At the r2SCAN+rVV10 level, HfSe2(0001) on a Si(111) substrate, coincidence cell 2 shows a shortest distance across the interface of 2.45 Å.